First-principles data

## W(110)–amorphous Al$_2$O$_3$–W(110) junction with O added at an areal density of 6.2 nm⁻², Cl on O's site (1.8 Å into the amorphous Al2O3 from the electrode's outer plane; nearest its centre are Cl at 0.0 Å, W at 2.4 Å and W at 2.4 Å) in a stack
PBEsol on r²SCAN geometries results
remark: atoms' shifts narrowly missed their lab check; one small model of the interface; the stack has a lower, rebuilt form; includes a wider rearrangement of the stack; atoms move off their sites
defect-induced W 4f BE shift in the initial-state approximation (one atom, 3.2 Å from the defect center): -0.48 eV
defect-induced Al 2p BE shift in the initial-state approximation (one atom, 3.2 Å from the defect center): -0.56 eV
defect-induced Al 2p BE shift in the initial-state approximation (one atom, 3.3 Å from the defect center): -0.45 eV
defect-induced W 4f BE shift in the initial-state approximation (one atom, 3.4 Å from the defect center): -0.18 eV